Calculated properties

r2SCAN run on GaIn2Au8 in Immm finished: ε″ (interband, 0.5 eV) = 73, ε″ (interband, 0.75 eV) = 52, ε″ (interband, 1 eV) = 32, ε″ (interband, 1.25 eV) = 20, ε″ (interband, 1.5 eV) = 21, ε″ (interband, 2 eV) = 17
r2SCAN run on TaRhPd in Cmcm finished: ε″ (interband, 0.5 eV) = 31, ε″ (interband, 0.75 eV) = 32, ε″ (interband, 1 eV) = 22, ε″ (interband, 1.25 eV) = 21, ε″ (interband, 1.5 eV) = 22, ε″ (interband, 2 eV) = 26
r2SCAN run on ZnZr2Sc2 in I4/mmm finished: ε″ (interband, 3 eV) = 14, ε″ (interband, 5 eV) = 6.5
r2SCAN run on SrGa in Pnma finished: ε″ (interband, 3 eV) = 6.1, ε″ (interband, 5 eV) = 4.8
r2SCAN run on Ni3FeTi8 in P4/mmm finished: ε″ (interband, 3 eV) = 17, ε″ (interband, 5 eV) = 9.2
r2SCAN run on BaYGa in P4/nmm finished: ε″ (interband, 3 eV) = 9.8, ε″ (interband, 5 eV) = 4.8
r2SCAN run on Pd2CaSr2 in P4/mbm finished: ε″ (interband, 3 eV) = 6.9, ε″ (interband, 5 eV) = 2.8
r2SCAN run on SrAu4Al4 in I4/m finished: ε″ (interband, 3 eV) = 14, ε″ (interband, 5 eV) = 4.8
r2SCAN run on Ga2In2Pt4Ba3 in P-3m1 finished: ε″ (interband, 0.5 eV) = 60, ε″ (interband, 0.75 eV) = 41, ε″ (interband, 1 eV) = 26, ε″ (interband, 1.25 eV) = 21, ε″ (interband, 1.5 eV) = 16, ε″ (interband, 2 eV) = 15
r2SCAN run on CrCo7 in P-6m2 finished: ε″ (interband, 3 eV) = 17, ε″ (interband, 5 eV) = 5.5
r2SCAN run on Ga2AgSc3 in P-3m1 finished: ε″ (interband, 0.5 eV) = 38, ε″ (interband, 0.75 eV) = 19, ε″ (interband, 1 eV) = 22, ε″ (interband, 1.25 eV) = 23, ε″ (interband, 1.5 eV) = 23, ε″ (interband, 2 eV) = 18
r2SCAN run on Zn3Ag2Eu in P6/mmm finished: ε″ (interband, 3 eV) = 7.1, ε″ (interband, 5 eV) = 5.8